First-principles data

According to LDA, ordered W₀.₅Mo₀.₅S₂ (Pm) (+1% isotropic strain within the (001) plane) has a hole mass (harmonic mean over directions) of 0.629 m_e, an energy relative to the unstrained cell of 3.001 meV/atom and a mean in-plane stress, positive in tension of 2.941 GPa. At the PET-OMat-S (machine-learned potential) level, BeGeS₃ (R3m) (remark: doubtful: it includes the strain energy of another functional's geometry) shows an energy of formation of -0.5 eV/atom. According to PW91, ordered Ge₀.₂₅Si₀.₇₅ (R3m) has a calculated smallest direct gap of 1.038 eV. At the PBE0@PBE level, ordered Ge₁.₅Si₁.₅N₄ (R3) shows a calculated band gap of 5.3 eV.